hexagonal gallium(III) nitride, nitrogen vacancy defect next to hydrogen in an interstitial position, charge +1, spin 1/2, about Cs symmetry, nucleus: N with 4 Ga at 1.92 to 1.95 Å, 1.92 Å from the atom with the most spin, mean of 4 alike / HSE06 (remark: this charge is never the stable one) / ¹⁴N isotropic hyperfine coupling constant: 19.4 MHz / axial part b of the ¹⁴N hyperfine interaction (A∥ = a_iso + 2b): 2.64 MHz / C_Q(¹⁴N): 0.33 MHz / quadrupole asymmetry parameter: 0.73 / local spin population from Voronoi analysis: 0.056 electrons / atomic s spin population ρ_s (PAW sphere): 0.007 electrons
β-silicon nitride, aluminum dopant on a silicon site next to a nitrogen vacancy defect, charge +1, spin 1/2, on the N site with 3 Si at a mean 1.73 Å, about Cs symmetry, nucleus: N with 3 Si at 1.69 to 1.76 Å, 1.69 Å from the atom with the most spin, mean of 2 alike, the higher in isotropic coupling's size of 2 such / r2SCAN on HSE06 geometries (remark: this charge is never the stable one; in a test radical the isotropic part was over 25% off the all-electron value) / ¹⁴N isotropic hyperfine coupling constant: 7.05 MHz / axial part b of the ¹⁴N hyperfine interaction (A∥ = a_iso + 2b): 1.76 MHz
w-aluminum nitride, native nitrogen interstitial, charge +2, spin 1/2, about C1 symmetry, nucleus: N with 4 Al at 1.82 to 1.91 Å, 3.64 Å from the atom with the most spin / PBEsol on HSE06 geometries / ¹⁴N isotropic hyperfine coupling constant: 5.31 MHz / axial part b of the ¹⁴N hyperfine interaction (A∥ = a_iso + 2b): 1.83 MHz / C_Q(¹⁴N): -0.40 MHz / local spin population from Voronoi analysis: 0.034 electrons
sinoite (disilicon dinitride oxide), fluorine dopant on an oxygen site next to a silicon vacancy defect, charge -1, spin 1, about C1 symmetry, nucleus: N with 2 Si at 1.69 to 1.71 Å, 3.04 Å from the atom with the most spin / HSE06 / ¹⁴N isotropic hyperfine coupling constant: 20.9 MHz / axial part b of the ¹⁴N hyperfine interaction (A∥ = a_iso + 2b): 17.7 MHz / C_Q(¹⁴N): 4.87 MHz / quadrupole asymmetry parameter: 0.61 / local spin population from Voronoi analysis: 0.778 electrons / atomic s spin population ρ_s (PAW sphere): 0.024 electrons
h-boron nitride, boron–nitrogen divacancy, at the measured lattice, charge -1, spin 1/2, about C2v symmetry, nucleus: N with 3 B at 1.44 to 1.50 Å, 2.48 Å from the atom with the most spin, mean of 2 alike / DD-PBE0 on HSE06 geometries / ¹⁴N isotropic hyperfine coupling constant: 8.86 MHz / axial part b of the ¹⁴N hyperfine interaction (A∥ = a_iso + 2b): 1.27 MHz / C_Q(¹⁴N): 0.33 MHz / local spin population from Voronoi analysis: 0.020 electrons